Computed values

harmonic transition-state theory on optB88-vdW//rev-vdW-DF2 predicts that the reaction CCHCHC* + O* → CCHCC* + OH* on Mo(110) (remark: the same calculation in rev-vdW-DF2 missed its lab check on barriers) has a log10(k$_f$/s⁻¹) at 200 °C, per site at unit coverages of -10.5, a log10(k$_f$/s⁻¹) at 300 °C, per site at unit coverages of -6.4, a log10(k$_f$/s⁻¹) at 400 °C, per site at unit coverages of -3.5 and a log10(k$_{rev}$/s⁻¹) at 300 °C, per site at unit coverages of 3.4. harmonic transition-state theory on RPBE//rev-vdW-DF2 gives the surface reaction HBr(ads) → Br(ads) + H(ads) on Si-terminated C49-phase TiSi$_2$(021) (a < c < b setting) a log10 of the rate constant of the forward reaction in s⁻¹ at 200 °C of 11.6, a log10 of the rate constant of the forward reaction in s⁻¹ at 300 °C of 11.7, a log10 of the rate constant of the forward reaction in s⁻¹ at 400 °C of 11.7, a log10(k$_{rev}$/s⁻¹) at 300 °C, per site at unit coverages of 0.4 and a log10 of the reaction probability per incident gas molecule at 300 °C of -3.1. harmonic transition-state theory on rev-vdW-DF2 gives SiHCH2CHCH2(ads) → SiCH2CHCH2(ads) + H(ads) on CoSi(100) with mixed Co/Si termination (remark: this method missed its lab check on barriers) a log10 of the rate constant of the forward reaction in s⁻¹ at 200 °C of 10.4, a log10 of the rate constant of the forward reaction in s⁻¹ at 300 °C of 10.9, a log10 of the rate constant of the forward reaction in s⁻¹ at 400 °C of 11.3 and a log10(k$_{rev}$/s⁻¹) at 300 °C, per site at unit coverages of 12.9. harmonic transition-state theory on r2SCAN+rVV10//rev-vdW-DF2 gives the reaction NO* → N* + O* on N-terminated ε-TaN(10-11) (remark: the same calculation in rev-vdW-DF2 missed its lab check on barriers) a log10 of the rate constant of the forward reaction in s⁻¹ at 200 °C of 10.4, a log10 of the rate constant of the forward reaction in s⁻¹ at 300 °C of 10.8, a log10 of the rate constant of the forward reaction in s⁻¹ at 400 °C of 11.2 and a log10(k$_{rev}$/s⁻¹) at 300 °C, per site at unit coverages of -15.1. harmonic transition-state theory on RPBE//rev-vdW-DF2 gives the reaction SiN* → N* + Si* on Al/Ir-terminated IrAl(110) a log10 of the rate constant of the forward reaction in s⁻¹ at 200 °C of 5.2, a log10 of the rate constant of the forward reaction in s⁻¹ at 300 °C of 6.6, a log10 of the rate constant of the forward reaction in s⁻¹ at 400 °C of 7.6 and a log10(k$_{rev}$/s⁻¹) at 300 °C, per site at unit coverages of 8.8. harmonic transition-state theory on optB88-vdW//rev-vdW-DF2 predicts that *CH$_3$C(CH)CH$_2$ → *CH$_3$C(CH)CH + *H on the Al/Rh-terminated RhAl(110) facet (remark: the same calculation in rev-vdW-DF2 missed its lab check on barriers) has a log10 of the rate constant of the forward reaction in s⁻¹ at 200 °C of 8.0, a log10 of the rate constant of the forward reaction in s⁻¹ at 300 °C of 9.0, a log10 of the rate constant of the forward reaction in s⁻¹ at 400 °C of 9.6 and a log10(k$_{rev}$/s⁻¹) at 300 °C, per site at unit coverages of 9.2. harmonic transition-state theory on optB88-vdW//rev-vdW-DF2 predicts that the elementary step *SiBr → *Br + *Si on the Si-terminated tetragonal MoSi$_2$(112) surface (remark: the same calculation in rev-vdW-DF2 missed its lab check on barriers; the surface itself rearranges) has a log10 of the rate constant of the forward reaction in s⁻¹ at 200 °C of 10.6, a log10 of the rate constant of the forward reaction in s⁻¹ at 300 °C of 10.9 and a log10 of the rate constant of the forward reaction in s⁻¹ at 400 °C of 11.1. harmonic transition-state theory on rev-vdW-DF2 predicts that *SiHF → *SiH + *F over Ru(0001) (remark: this method missed its lab check on barriers; a bond is so stretched that an adsorbate may be little more than its pieces; the barrier may be far too high, as the path may not begin at the reactant's lowest pose) has a log10 of the rate constant of the forward reaction in s⁻¹ at 200 °C of -3.3, a log10 of the rate constant of the forward reaction in s⁻¹ at 300 °C of -0.5 and a log10 of the rate constant of the forward reaction in s⁻¹ at 400 °C of 1.5.